Computed values

At the r²SCAN level, the (001) surface plane of NbMo2 [I4/mmm] (19.1 Å film) shows a work function of 3.81 eV. At the PBEsol level, the (110) surface of WN [Pm-3m] (3.9 Å film) shows a work function of 3.89 eV. In the lab, WN (phase not stated) shows a work function of 5 eV (capacitor top electrode material). According to PBEsol, the (110) surface plane of Y4NbN5 [I4] (10.6 Å film) has a work function of 1.76 eV. At the PBEsol level, the (11-20) surface of RuPt2Au [R-3m] (8.3 Å film) shows a work function of 5.15 eV. At the r²SCAN+D3(BJ)-ATM level, the (10-11) surface plane of Ag2Cu2In [R-3m] (10.0 Å film) shows a work function of 4.01 eV. At the HISS level, the (11-20) surface plane of ScZnIn [P63mc] (4.5 Å film) shows a work function of 4.16 eV. According to MS0, the (110) surface plane of MgLa2N2 [I4/mmm] (10.6 Å film) has a work function of 2.22 eV. According to HSE06, the (110) surface plane of MoIr [P4/mmm] (7.7 Å film) has a work function of 4.71 eV.